First-principles data

| Crystal | Space group | System | Theory | Remark | Result |
|---|---|---|---|---|---|
| C4H14F2N2O10P2U2 | P-1 | (100) surface, ending in O over half a plane of F and H | r2SCAN+rVV10 | - | filled surface states above valence top 0.10 eV; tensile surface stress averaged over directions -0.1 N/m |
| alpha-YSF (101) | P4/nmm, tetragonal | outermost layer S, subsurface F | r²SCAN | - | filled surface states above valence top 0.33 eV; tensile surface stress averaged over directions 2.5 N/m |
| monoclinic NaPr2OsO6 (sodium praseodymium osmium oxide) | P21/c, monoclinic | (001)-oriented surface, outermost layer half a layer of Pr, subsurface O | r²SCAN | 4f levels left out | filled surface states above valence top 0.19 eV; tensile surface stress averaged over directions 0.3 N/m |
| orthorhombic Ba2CrO4 (barium chromium oxide) | Pnma, orthorhombic | (101)-oriented surface, outermost layer 2 O, subsurface Ba | r2SCAN+U | - | filled surface states above valence top 0.63 eV; empty surface states below conduction bottom 0.37 eV; tensile surface stress averaged over directions 0.2 N/m |